Calculated properties

Compound	Symmetry	Case	Functional	Remark	Result
Ti_N defect in a freestanding h-BN monolayer	-	-	r²SCAN+rVV10	the same atoms are lower as another defect; such values missed their lab check	transition level above valence band (+2/+1) -1.12 eV; transition level relative to the vacuum level (+2/+1) -7.16 eV; transition level above valence band (+1/0) 1.33 eV; transition level relative to the vacuum level (+1/0) -4.71 eV; transition level above valence band (0/-1) 3.82 eV; transition level relative to the vacuum level (0/-1) -2.22 eV
amorphous In-Ga-Zn oxide (In:Ga:Zn = 3:1:2)	-	In atom (bonded to 5 O; 2.87 Å from the defect) at an O vacancy (charge +2; the missing O was bonded to 3 In and 1 Zn; nearest metals Zn at 1.9 Å, In at 1.9 Å, In at 2.6 Å, In at 2.9 Å and In at 3.0 Å)	LAK on r²SCAN geometries	such values missed their lab check, which had only other elements; a learned potential made the glass	quadrupole coupling C_Q of ¹¹⁵In -154 MHz
bare Si(001) slab with the (2×1) reconstruction	-	band of the P-H stretch of PH2 bonded to Si (2 modes per cell) at the reacting site after the step PH3(g) → PH2* + H* (at the two atoms of one dimer (bare Si and bare Ge)), 2.4 nm² supercell	r²SCAN+rVV10	the product may have lower forms	harmonic wavenumber (intensity-weighted mean) 2350 cm-1; anharmonic wavenumber (Morse estimate) 2257 cm-1; harmonic wavenumber with D in place of H 1688 cm-1
wurtzite Al0.75Sc0.25N with silicon substituted on 6.25% of cation sites and a compensating cation-vacancy concentration of 2.08% of cation sites	-	(0001) layer biaxially strained by -1%, one Al32Sc12Si3N48 quasirandom cell, no configurational averaging	DFT-PBEsol	the same calculation in r2SCAN+rVV10 missed its lab check	optical permittivity perpendicular to c 5.20; optical permittivity along c 5.47
an adlayer of CH on Al/Co-terminated CoAl(110)	-	0.91 nm² cell	rev-vdW-DF2	-	work function (1.1 per nm²) 4.83 eV; mean Bader charge per adsorbate (1.1 per nm²) -0.90 e; work function (4.4 per nm²) 4.22 eV; mean Bader charge per adsorbate (4.4 per nm²) -0.86 e; work function (9.9 per nm²) 3.96 eV; mean Bader charge per adsorbate (9.9 per nm²) -0.98 e
anion dissociation (ZnCl(O2CH)⁻ → Zn(O2CH) + Cl⁻, gas phase)	-	-	ωB97M-V//ωB97X-D3(BJ)	not checked against measurements	dissociation energy at 0 K 1.79 eV
antiparallel SnSe2 homobilayer with the stacking sequence AbC AcB	-	notation starts at the bottom, capitals mark anions, subject to a perpendicular field D/ε0, positive when directed upward, structure kept fixed, step is the potential change from the lower vacuum to the upper, net of the bare applied-field drop	HSE06 on r²SCAN+rVV10 geometries	not checked against measurements	electrostatic potential step at -2 V/nm -2091.7 mV; electrostatic potential step at 0 V/nm 14.5 mV; electrostatic potential step at 2 V/nm 2120.8 mV
amorphous In-Ga-Zn-O (In:Ga:Zn = 3:2:1)	-	O atom (bonded to 3 In; 2.83 Å from the defect) at an O vacancy holding one H (charge +1; as H on metal; the missing O was bonded to 3 In and 1 Ga; nearest metals In at 1.9 Å, In at 2.2 Å, In at 2.6 Å, Ga at 2.7 Å and In at 3.8 Å)	HSE06 on r²SCAN geometries	such values missed their lab check; a learned potential made the glass	quadrupole coupling C_Q of ¹⁷O 6.14 MHz
gaseous ZnHPh	-	name: hydrido(phenyl)zinc	ωB97X-D3(BJ)	-	zero-point energy 2.653 eV
reactant-side complex of the vapor-phase reaction between H2O and Si(O)(OSiH3)2 that produces Si(OH)2(OSiH3)2	-	singlet; second reactant: a molecular model of a silanone, which is an Si=O; surface modeled: silica	PW6B95-D3(BJ)//ωB97X-D3(BJ)	not checked against measurements	enthalpy at 298 K relative to the separated reactants -84.3 kJ/mol
bare Mo(110)	-	reaction C4H7O* + H2 → butanal + H* at a full inhibitor layer of butanal (bound by butanal → C4H7O* + ½ H2; 5.9 per nm²), 1.54 nm² cell, gas at 10 Pa	transition-state theory on optB88-vdW//r²SCAN+rVV10	r2SCAN+rVV10 missed its lab check on layers' densities and losses; a lower path may exist; the loss may only thin the layer; the reference surface relaxed to a lower form; the saddle may be that of another motion	log10 of the net rate per site in s⁻¹, ignoring competing reactions (150 °C) -6.5; log10 of the net rate per site in s⁻¹, ignoring competing reactions (250 °C) -4.6; log10 of the net rate per site in s⁻¹, ignoring competing reactions (350 °C) -3.2; log10 of the net rate per site in s⁻¹, ignoring competing reactions (450 °C) -2.2
Pb2ZrTiO6	R3m	Nb_Zr defect	DFT (r2SCAN)	-	distance from the Nb atom to its nearest neighbour, O (charge +1) 1.88 Å; displacement of the Nb atom from the lattice site (charge +1) 0.02 Å; distance from the Nb atom to its nearest neighbour, O (charge 0) 1.86 Å; displacement of the Nb atom from the lattice site (charge 0) 0.06 Å; distance from the Nb atom to its nearest neighbour, O (charge -1) 1.95 Å; displacement of the Nb atom from the lattice site (charge -1) 0.05 Å
Mo/Si-terminated A15 Mo3Si(100) under a thin melt-quenched SiO2 layer	-	38×10¹⁸ atoms/m² layer, arithmetic mean of 2 samples, lateral supercell area 95 Å²	PBEsol + Boltzmann transport	the same calculation in r2SCAN missed its lab check on pure metals; a learned potential made the layer	diffuseness 1 - p of electron scattering (share of drift momentum lost, 0 if specular) 0.541; added resistivity times thickness per surface of a thick film (averaged over current directions) 10.74 μΩ cm nm; added resistivity times thickness per surface of a thick film (current along the less resistive of two perpendicular surface axes) 10.40 μΩ cm nm; added resistivity times thickness per surface of a thick film (current along the more resistive of two perpendicular surface axes) 11.07 μΩ cm nm
beta-Si3N4	-	C_Si defect, 1E20 defects/cm3 of charge -2, C relaxes away from the ideal site, no phonon scattering by carriers, direction-averaged	HSE06 (partly with r²SCAN force constants) + T-matrix and Boltzmann transport	the same calculation in r2SCAN missed its lab check on dopants that give free carriers; the defect's scattering is probably a little low; this method makes the pure crystal's conductivity far too high	lattice thermal conductivity at 300 K (with only the defect's force-constant change) 110 W/(m K)
polar o-phase of HfO2 (Pca2₁)	-	(011)-oriented film, ε = +3% (biaxial), monodomain, x1 along the long cell axis, x3 along P referenced to fluorite	DFT-PBEsol	not checked against measurements	piezoelectric constant d33,f of a clamped film (along its normal) -3.24 pm/V
anatase-type TiO2 doped with 1 Ti-site Ta and 1 O-site N per 16 formula units	-	min-energy config. found, stress = 0, SG Pm	HSE06 on r²SCAN+rVV10 geometries	not checked against measurements	computed band gap 3.1 eV
an extra N atom in amorphous TaN	-	in one cell, at the highest saddle of the easiest endless path, with nearby atoms Ta 1.96, Ta 2.29, Ta 2.36 Å away	DFT (r2SCAN)	a learned potential made the glass	Bader charge of N -1.48 e; rough partial volume of N 9.2 Å³; largest displacement of a host atom (one of N) 0.78 Å
NiSi2	Fm-3m	v_Si defect	DFT (r2SCAN)	not checked against measurements	migration volume 2.8 Å³; Vineyard attempt frequency 22 THz; magnitude of the saddle's imaginary frequency 5.2 THz
bare Cu(111) slab	-	RuO4 adsorbed on a full inhibitor layer of ethanethiol (bound by EtSH → C2H5S* + ½ H2; 6.1 per nm²), 1.48 nm² surface unit cell	optB88-vdW//r²SCAN+rVV10	not checked against measurements; the adsorbed precursor is ionized, so this holds only at about one per cell	molecular adsorption energy (negative if bound) -1.00 eV
bond scission of adsorbed CH3NCCH that gives CH2NCCH* and H* on ruthenium (10-11)	-	-	harmonic transition-state theory on optB88-vdW//rev-vdW-DF2	the same calculation in rev-vdW-DF2 missed its lab check on barriers	log10 of the forward rate constant in s⁻¹ (200 °C) 5.4; log10 of the forward rate constant in s⁻¹ (300 °C) 6.6; log10 of the forward rate constant in s⁻¹ (400 °C) 7.5; log10 of the backward rate constant in s⁻¹ (300 °C, per site at unit coverages) 6.7
low quartz (SiO2)	-	Be_Si defect	DD-RSH-CAM	this charge state isn't settled	distance from the Be atom to its nearest neighbour, O (charge +4) 1.66 Å; displacement of the Be atom from the lattice site (charge +4) 2.54 Å; distance from the Be atom to its nearest neighbour, O (charge +3) 1.45 Å; displacement of the Be atom from the lattice site (charge +3) 2.36 Å; distance from the Be atom to its nearest neighbour, O (charge +2) 1.43 Å; displacement of the Be atom from the lattice site (charge +2) 1.81 Å
amorphous In-Ga-Zn oxide (In:Ga:Zn = 2:2:1)	-	Zn atom (bonded to 4 O; 3.22 Å from the defect) at interstitial H (charge -1; as a hydroxyl; nearest metals Ga at 2.3 Å, In at 2.5 Å, In at 2.7 Å, In at 2.9 Å and Zn at 3.2 Å)	DFT (r2SCAN)	such values missed their lab check; a learned potential made the glass; metals trap two of the electrons, and in HSE06 such forms are almost never as stable as charge +1	quadrupole coupling C_Q of ⁶⁷Zn 25.0 MHz; field-gradient asymmetry η 0.62
gaseous Nb(NMe2)3	-	name: tris(dimethylamido)niobium	r²SCAN-D4//ωB97X-D3(BJ)	-	electronic energy of the singlet relative to the triplet 0.33 eV
clean Si(001)-(2×1) under +1.5% biaxial strain	-	reaction Sb (adatom) + Si (top layer) → Sb (top layer) + Si (adatom) (incorporation of an adatom), surface cell area 2.44 nm²	HSE06-D3(BJ)//r²SCAN+rVV10	not checked against measurements	incorporation energy (negative if favourable) -0.31 eV